Calculated properties

Calculations on an N atom (bonded to 2 C and Zr, and to Al of the surface; one of 2 alike) of intact adsorbed Zr(NMe2)4 on clean Al(111) (at a coverage of 0.91/nm²) with r²SCAN+rVV10 yield a bond length N-C of 1.47 Å, a bond length N-Zr of 2.39 Å, a bond length N-Al (to the surface) of 1.97 Å and a height above the adsorbate-free surface's top heavy atom of 2.6 Å. Calculations on an N atom (in a molecule with no bond to the surface; bonded to 3 C; accepting an H bond from O) of intact adsorbed NMe3 on Si(100)-(2×1), with one OH and one H on each dimer, and every OH on the same side of the row (coverage 0.85 per nm²) with r²SCAN+rVV10 (remark: the surface is metastable, as it has a lower form) yield a bond length N-C of 1.46 Å, a hydrogen-bond length from H to its acceptor (accepted from O) of 1.56 Å and a height above the adsorbate-free surface's top heavy atom of 1.8 Å.